First-principles data

low-cristobalite SiO$_{2}$ (101) facet terminated by single silanols at 4.9/nm², Cl atom (in Cl4Ta; bonded to Ta; accepting an H bond from O; one of 3 alike) of the adsorbed product of the step O-H* + TaCl5 → O-TaCl4* + HCl, θ = 0.61 nm⁻²
functional: r²SCAN ΔSCF on r²SCAN+rVV10 geometries
remark: not checked against measurements; the product may have lower forms
Cl 2p3/2 core-electron binding-energy shift relative to molecular TaCl$_{5}$ in the gas phase, Cl bound to Ta, mean over 5 atoms: -1.20 eV
initial-state contribution to the Cl 2p3/2 core-level shift relative to Cl bonded to Ta in gaseous TaCl$_{5}$, a mean over 5 such atoms: -0.59 eV
chlorine 2p3/2 shift, final-state (screening) part, relative to Cl bonded to Ta in gaseous TaCl$_{5}$, averaged over 5 such atoms: -0.61 eV

m-hafnium oxide, Ti$_{\mathrm{Hf}}$–N$_{\mathrm{i}}$ complex, overall spin moment 0 μB when the defect charge is +1, 1 μB when it is 0, metastable arrangement when it is 0
functional: r2SCAN
remark: one charge is never the lowest (negative U)
generalised configuration coordinate offset ΔQ between the +1 and 0 charge states: 1.55 amu^½ Å
peak atomic displacement for the +1/0 charge-state pair: 0.11 Å

CH2CH2C(O)CHCCCH* → CH2CH2CO* + CHCCCH* on Ir(100)
functional: optB88-vdW//rev-vdW-DF2
remark: not checked against measurements
surface reaction energy ΔE, each adsorbate in its own cell: -0.46 eV

alpha-Al2O3 (space group R-3c), Ga on Al's site next to Mg on Al's site, charge 0, spin 1/2, about C1 symmetry, nucleus: Al with 6 O at 1.83 to 2.01 Å, 1.84 Å from the atom with the most spin
functional: DD-PBE0 on HSE06 geometries
²⁷Al quadrupolar coupling constant: 2.82 MHz
local spin population from Voronoi analysis: -0.008 electrons

β-Si$_{3}$N$_{4}$(0001) at surface densities of 6.0 F nm⁻² and 6.0 NH nm⁻², etch step (*N)2(*NH)SiF + HF(g) + HF(g) → (*N)(*NH)SiF2 + *NH + HF(g) (HF breaking the Si-N back bond (to *N), with a second HF as the proton's relay), simulation cell of 1.50 nm²
functional: HSE06-D3(BJ)//r²SCAN+rVV10
remark: r2SCAN+rVV10 missed its lab check on barriers; the saddle may be that of another motion
E(TS) − E(adsorbed reactants): 1.00 eV
transition-state energy minus the sum of the isolated reactant energies: 0.38 eV
effective barrier (largest energy rise from an earlier to a later state along the pathway, including desorption): 1.00 eV

Pt (space group Fm-3m), As on Pt's site at the intrinsic stacking fault on (111)
functional: PBEsol on r²SCAN geometries
remark: not checked against measurements; a lower structure may be missing
segregation energy at the site closest to the fault plane (negative = bound): -0.159 eV

C (space group Fd-3m), Sn on C's site at the 30° Shockley partial, Burgers vector 1/6⟨112⟩, line along ⟨110⟩, glide plane (111), core structure: glide set, with its core atoms paired along the line, one defect per 10.1 Å of line
functional: r2SCAN
remark: this method missed its lab check in Si
defect–dislocation binding energy at E$_{F}$ = E$_{V}$ + 0.07 eV, positive for attraction: 3.38 eV
defect–dislocation binding energy at E$_{F}$ = E$_{V}$ + 4.16 eV, positive for attraction: 4.60 eV

m-zirconia, Cl$_{\mathrm{O}}$–Ta$_{\mathrm{Zr}}$ complex, ground-state configuration in each charge state
functional: DD-r²SCAN
remark: not checked against measurements
V$_{rel}$ (q = 0): 1.7 Å^3

Y at the (10-12)[1-210] symmetric tilt grain boundary in hcp Ru, one solute atom per 0.69 nm²
functional: r2SCAN
remark: this method missed its lab check
minimum segregation energy over all sites, relative to a substitutional site in bulk Ru (negative if bound): -1.51 eV

a shorted capacitor of polar (Pca21) Hf0.5Zr0.5O2 (111) between Pt(111) electrodes, 6 cation planes thick, ordered alloy, fcc Pt strained to fit the film, abrupt single-domain model, polarization counted from cubic fluorite, with Ta in place of all the outermost cations and 1/2 O added for each outermost cation at its top interface, polarized away from the top interface, at the interface that the polarization points toward
functional: r²SCAN+rVV10
remark: not checked against measurements; an electrode reconstructed
out-of-plane separation Δz between the film's outermost cations and the electrode's terminating plane: 2.75 Å
intralayer buckling of the electrode's 1st layer: 0.34 Å
areal Bader charge density of the nearer half of the electrode: -1.80 e/nm²
mean QTAIM charge of the outermost O atoms in the film: -1.23 e
greatest out-of-plane protrusion of the film's O atoms past its interfacial cation layer: 0.81 Å

In-Ga-O in the amorphous phase (In:Ga at. ratio 1:5), O atom (bonded to 1 In and 2 Ga; 2.70 Å from the defect) at interstitial H (charge +1; as a hydroxyl; nearest metals Ga at 2.4 Å, Ga at 2.5 Å, Ga at 2.7 Å, Ga at 2.7 Å and In at 3.5 Å)
functional: r2SCAN
remark: not checked against measurements; a learned potential made the glass; includes a lasting rearrangement of the glass; without the cell's charged background, about 0.2 eV higher per unit of positive charge; with the core hole its sign may differ
O 1s binding energy shift without final-state effects, relative to the O average in the defect-free film: 0.10 eV
initial-state O 1s core-level binding energy shift relative to the same atom in the defect-free structure: 0.06 eV

RuCl4 adsorbed on Al-terminated RuAl(100) precovered with 2.8 CH3CH(CH2)CH3 per nm², 1.07 nm² cell
functional: rev-vdW-DF2
remark: the layer rearranges into a higher form than its reference, and a lower one may exist
nearest surface Al distance from adsorbate Ru: 2.34 Å
nearest surface Al distance from adsorbate Cl: 2.27 Å
longest Ru–Cl bond in the adsorbed species: 2.41 Å